DFT results

An Os-on-Ru substitution (OsRu) in PdRuF6 [R-3, no. 148] (substituted fraction x = 1/4) was studied in r²SCAN-L (remark: doubtful: the cells may be in different spin or electronic states, so their differences needn't come from the stated change), where its density of electronic states g(E) within roughly 0.4 eV on either side of the Fermi level equals 0.523 states/eV per atom, its spin polarization near the Fermi level equals -29.93 % and its total magnetization of the cell equals 4.016 Bohr magnetons.
Within mBEEF, an In-on-Cd substitution (InCd) in CsKCd2Sb2 [P-3m1, no. 164] (substituted fraction x = 1/8) (remark: doubtful: the moment doesn't fit the electron count, so bands are partly filled on this k-mesh) is found to have a calculated E_LUMO − E_HOMO of 0.000 eV.
Within DFT-HSE06, the (11-20) surface of CsAcS2 [R3m] (8.8 Å film) is found to have an E_surf of 0.53 J m-2.
Within HSEsol, the Zr4N3(1 0 0) surface [I4/mmm, no. 139] (film thickness 6.8 Å) is found to have a calculated electronic band gap of 0.00 eV.
the InAlBP3(11-20) surface [P3m1, no. 156] (film thickness 7.4 Å) was studied in DFT-PBEsol, where its calculated lowest direct band-gap energy E_dir equals 0.901 eV.
Within DFT-PBEsol, a neutral Pt interstitial in ZrPt5As [P4/mmm] (28-atom cell, from the pure elements) is found to have a ΔEf of 2.20 eV.
SbSeCl [C2/m, no. 12] was studied in HISS, where its calculated electronic band gap equals 1.77 eV.
A neutral Ag vacancy (site 2 of 3) in MgSc4Ag5 [P4/mmm] (40-atom cell, from the pure elements) was studied in DFT-r2SCAN, where its ΔEf equals 1.24 eV.
Within DFT-HSE06, Hf3Te [I-4, no. 82] is found to have a formation energy per atom of -0.43 eV per atom.
the Pb3SeTe2(0 0 1) surface [P4/nmm, no. 129] (film thickness 18.8 Å) was studied in DFT-HSE06, where its E_vac − E_VBM equals 4.73 eV.
The (110) surface of AuAlS2 [P2/c] (15.7 Å film) was studied in DFT-HSE06, where its average nearest-neighbor distance ⟨dNN⟩ equals 2.327 Å, its film thickness (nucleus to nucleus) equals 15.79 Å and its shortest nearest-neighbor distance equals 2.162 Å.
Within DFT-PBEsol, Be2HgZnSe4 [Cm, no. 8] is found to have a bulk modulus B0 of 65 GPa.
SnGe2 [Pmm2, no. 25] was studied in DFT-r2SCAN, where its unit-cell parameter a equals 4.216 Å, its unit cell dimension b equals 4.231 Å and its c-axis length equals 18.03 Å.
Within vdW-DF3-opt2, Sr2LaF8 [Immm, no. 71] is found to have a density of electronic states g(E) within roughly 0.4 eV on either side of the Fermi level of 0.505 states/eV per atom.
YWC2 [Pnma] was studied in DFT-r2SCAN, where its unit-cell parameter a equals 5.719 Å, its unit cell dimension b equals 3.380 Å and its c-axis length equals 10.78 Å.
the BaMgY2O5(1 0 0) surface [Immm, no. 71] (film thickness 5.6 Å) was studied in mBEEF, where its electron affinity (EA) equals 1.80 eV.